Simulation summary

- Y3Ni6Sn5 [Immm]: r2SCAN energy of formation -0.5 eV per atom
- strontium manganese oxide Sr3Mn2O7 [I4/mmm]: r2SCAN+U bulk modulus 152 GPa
- potassium actinium neptunium selenide K3Ac2NpSe6 [C2/m], Mössbauer signal from 237Np nuclei: r2SCAN+rVV10 isomer shift against NpAl2 (Np) 26 mm/s
- lanthanum gallium phosphide La2GaP [Cmcm]: r2SCAN+rVV10 unscreened plasma energy of free electrons 2.25 eV, least unscreened plasma energy over polarisations 0.65 eV, lowest plasmon 12.53 eV, sunlight absorbed by an opaque piece 59 %, daylight through a 10 nm film 35 %, width of hyperbolic range 0.00 eV
- InSnF3 [Cmcm]: r2SCAN+rVV10 elastic constant (C11) 97.5 GPa, elastic constant (C12) 5.1 GPa, elastic constant (C13) 19.1 GPa, elastic constant (C22) 30.4 GPa, elastic constant (C23) 2.0 GPa, elastic constant (C33) 31.3 GPa
- bismuth titanium oxide Bi2TiO5 [C2/c]: r2SCAN energy above hull 62 meV/atom, cohesive energy 4.95 eV/atom, density 7.00 g/cm³, formation energy with spin-orbit coupling -1.898 eV/atom
- Rb2HfW3O12 [R-3m]: r2SCAN mean Bader basin volume (Rb) 30.1 Å³, mean Bader basin volume (Hf) 9.9 Å³, mean Bader basin volume (W) 8.5 Å³, mean Bader basin volume (O) 15.2 Å³
- C22H46N6S2 [P-1]: r2SCAN+rVV10 mean Bader basin volume (C) 7.8 Å³, mean Bader basin volume (H) 6.4 Å³, mean Bader basin volume (N) 12.3 Å³, mean Bader basin volume (S) 32.8 Å³
- palladium gold hydride Pd6AuH3 [P1]: r2SCAN mean interband ε2 from 800 to 2500 nm 39
- NbRhPt4 [C2/m]: r2SCAN electrons per atom (filled shells, Nb 4d) 4.0, band centre from the Fermi level (filled shells, Nb 4d) -3.59 eV, electrons per atom (filled shells, Rh 4d) 8.2, band centre from the Fermi level (filled shells, Rh 4d) -2.83 eV, electrons per atom (filled shells, Pt 5d) 8.9, band centre from the Fermi level (filled shells, Pt 5d) -3.78 eV
- Er6CoTe2 [Amm2]: r2SCAN+rVV10 net moment without 4f moments 0.00 μB per formula unit
- Lu-Ni-Au compound LuNi4Au [F-43m]: r2SCAN unscreened plasma energy of free electrons 3.35 eV, plasmonic quality −ε1/ε2 at 633 nm 0.47, sunlight absorbed by an opaque piece 36 %, daylight through a 10 nm film 23 %, mean interband ε2 from 800 to 2500 nm 50
- Sc2HfCu4Si4 [Immm]: r2SCAN quadrupole coupling size (Hf) 752 MHz, highest NQR line (Hf) 161 MHz, field gradient Vzz (Cu) -2.18 ×10²¹ V/m², field gradient's asymmetry (Cu) 0.05, quadrupole coupling size (Cu) 11.6 MHz, highest NQR line (Cu) 5.81 MHz
- LuPtGa [Pnma]: r2SCAN field gradient Vzz (Lu) 6.39 ×10²¹ V/m², field gradient's asymmetry (Lu) 0.34, quadrupole coupling size (Lu) 539 MHz, highest NQR line (Lu) 114 MHz, field gradient Vzz (Ga) 8.85 ×10²¹ V/m², field gradient's asymmetry (Ga) 0.14
- Cs-K-Cd-Pb compound CsK3Cd2Pb2 [Pm]: r2SCAN electrons per atom (filled shells, Cs 5p) 6.0, band centre from the valence band top (filled shells, Cs 5p) -9.99 eV, electrons per atom (filled shells, K 3p) 6.0, band centre from the valence band top (filled shells, K 3p) -15.46 eV, electrons per atom (filled shells, Cd 4d) 10, band centre from the valence band top (filled shells, Cd 4d) -8.89 eV
- BrCuHgS [Pmma]: r2SCAN+rVV10 electrons per atom (filled shells, Cu 3d) 9.8, band centre from the valence band top (filled shells, Cu 3d) -1.48 eV, electrons per atom (filled shells, Hg 5d) 9.9, band centre from the valence band top (filled shells, Hg 5d) -7.33 eV, electrons per atom (filled shells, S 3p) 4.8, band centre from the valence band top (filled shells, S 3p) -4.35 eV
- Sr-Au-Ga-Al compound SrAu4GaAl8 [P4mm]: r2SCAN interband ε2 (3 eV) 17, interband ε2 (5 eV) 5.9
- hafnium nickel phosphide Hf2Ni2P3 [C2/m]: r2SCAN energy of formation -1.1 eV per atom
- Ba-Sr-Au compound Ba5Sr3Au2 [Ibam]: r2SCAN magnetisation 0.001 T, spin polarisation at Fermi level 0.0 %
- Y3Se4 [C2/m]: r2SCAN+rVV10 permittivity at 633 nm (ε1) 3.6, permittivity at 633 nm (ε2) 1.2
- CrSiTe4 [C2/m]: r2SCAN+rVV10 field gradient Vzz (Cr) -1.97 ×10²¹ V/m², field gradient's asymmetry (Cr) 0.76, quadrupole coupling size (Cr) 7.16 MHz, highest NQR line (Cr) 3.91 MHz, field gradient Vzz (Si) -0.75 ×10²¹ V/m², field gradient's asymmetry (Si) 0.75
- titanium copper antimonide Ti6CuSb2 [P-62m]: r2SCAN energy of formation -0.4 eV per atom
- calcium yttrium silver sulfide Ca2YAgS4 [P2/m]: r2SCAN elastic constant (C11) 122 GPa, elastic constant (C12) 40.5 GPa, elastic constant (C13) 48.6 GPa, elastic constant (C22) 123 GPa, elastic constant (C23) 42.8 GPa, elastic constant (C33) 103 GPa
- LiVMoF6 [P-31c]: r2SCAN+U effective density of valence states at 300 K 7.3e+20 per cm³, distance to the next valence band of its spin 0.00 eV
- cesium praseodymium actinium sulfide Cs4PrAc3S8 [R-3m]: r2SCAN+rVV10 electron mass (in the ab plane) 0.59 m_e, electron mass (along c) 0.65 m_e
- scandium molybdenum carbide Sc5Mo2C7 [Cmmm]: r2SCAN plasma frequency 2.42 eV, rms Fermi velocity 3.91 ×10⁵ m/s, resistivity times mean free path 35.5 ×10⁻¹⁶ Ω m², lowest plasma frequency 1.30 eV, highest plasma frequency 2.90 eV, resistivity times mean free path along best axis 26.5 ×10⁻¹⁶ Ω m²
- Sc3RuIr2 [P-3m1]: r2SCAN permittivity at 633 nm (ε1) -6.2, permittivity at 633 nm (ε2) 14
- Sr-Ca-Pd-Ga compound SrCaPd2Ga4 [Amm2]: r2SCAN absorption of a small sphere in water (400 to 700 nm) 23 μm²/μm³, absorption of a small sphere in water (700 to 1350 nm) 5.4 μm²/μm³
- Ta-Fe compound Ta3Fe2 [P4/mmm]: r2SCAN magnetisation 0.30 T, spin polarisation at Fermi level 49 %
- Mg-Rh-Pt compound Mg2RhPt [P4/mmm]: r2SCAN interband ε2 (0.5 eV) 41, interband ε2 (0.75 eV) 41, interband ε2 (1 eV) 31, interband ε2 (1.25 eV) 23, interband ε2 (1.5 eV) 22, interband ε2 (2 eV) 15
- Pd-Ag-Au compound PdAgAu4 [C2/m]: r2SCAN reflectance (450 nm) 53 %, reflectance (550 nm) 61 %, reflectance (633 nm) 65 %, reflectance (650 nm) 66 %
- Mo3O16P4 [P21/c]: r2SCAN+U energy above hull 52 meV/atom, density 3.66 g/cm³